LDA run on Ca₂PbSnO₆ (C2/m, no. 12) (remark: doubtful: it includes the strain energy of another functional's geometry) finished: ΔEf = -2.30 eV per atom
PET-MAD-S 1.6 (machine-learned potential) run on NbMoCN (P63mc) finished: ΔEf = -0.57 eV per atom
rev-vdW-DF2 run on ordered Hf₀.₆Zr₀.₄S₂ (C2/m, no. 12), 2D slab, 1 ML finished: ΔEf = -1.66 eV per atom
PBE run on HfZr₂Ti₅N₄ (Amm2, no. 38) (remark: doubtful: it includes the strain energy of another functional's geometry) finished: ΔEf = -1.27 eV per atom
PBE run on B2 cesium hydride finished: ΔEf = -0.12 eV per atom [observed: CsH (rock-salt, Fm-3m): formation enthalpy -0.281 eV/atom (298 K)]
LDA run on NbWTe₄ (P-6m2, no. 187) (remark: doubtful: it includes the strain energy of another functional's geometry) finished: ΔEf = -0.24 eV per atom
PBE run on In₂GaSb₃ (Pm, no. 6) finished: ΔEf = -0.12 eV per atom
PBEsol run on PtNiSi2 (Pmn21) finished: ΔEf = -0.64 eV per atom
MACE-MPA-0 (machine-learned potential) run on Cu₄S₃O, 2D slab finished: ΔEf = -0.07 eV per atom
PBEsol run on VW₂Si₆ (Immm, no. 71) finished: ΔEf = -0.47 eV per atom
r2SCAN run on YScInAlN₄ (Pm, no. 6) (remark: doubtful: it includes the strain energy of another functional's geometry) finished: ΔEf = -1.26 eV per atom
PBE run on ordered PdGe₀.₅Si₀.₅ (Pmn2₁, no. 31) (remark: doubtful: it includes the strain energy of another functional's geometry) finished: ΔEf = -0.47 eV per atom
PBEsol run on Zr₃CN₂ (Immm, no. 71) (remark: doubtful: it includes the strain energy of another functional's geometry) finished: ΔEf = -1.66 eV per atom
r2SCAN run on ordered In₀.₈Ga₀.₂P (R3m, no. 160) (remark: doubtful: it includes the strain energy of another functional's geometry) finished: ΔEf = -0.38 eV per atom
PET-OMat-S (machine-learned potential) run on bismuth(III) telluride (R-3m, no. 166) (remark: doubtful: it includes the strain energy of another functional's geometry) finished: ΔEf = -0.21 eV per atom [observed: formation enthalpy -77.4 kJ/mol (298 K)]
MACE-MPA-0 (machine-learned potential) run on Co2AsI (P-6m2) finished: ΔEf = 0.08 eV per atom
r2SCAN run on calcium acetylide (I4/mmm, no. 139) finished: ΔEf = -0.21 eV per atom [observed: formation enthalpy -62.7 kJ/mol (298 K)]
PBE run on Be₂YNbSi₂ (P-3m1, no. 164) finished: ΔEf = -0.56 eV per atom
r2SCAN run on Cd₂ZnS₃ (C2, no. 5) finished: ΔEf = -0.87 eV per atom
PBEsol run on ScGaAl₂O₆ (Pm, no. 6) finished: ΔEf = -2.88 eV per atom
r²SCAN+rVV10 run on TaV₅N₆ (P-62m, no. 189) (remark: doubtful: it includes the strain energy of another functional's geometry) finished: ΔEf = -1.33 eV per atom
vdW-DF-cx run on cadmium(II) chloride (R-3m, no. 166) finished: ΔEf = -1.33 eV per atom [observed: formation enthalpy -389 kJ/mol (298 K)]
PBE run on ZrSi2-type hafnium disilicide (remark: doubtful: it includes the strain energy of another functional's geometry) finished: ΔEf = -0.56 eV per atom
r2SCAN run on Ga₂AlAsSb₂ (Imm2, no. 44) finished: ΔEf = -0.31 eV per atom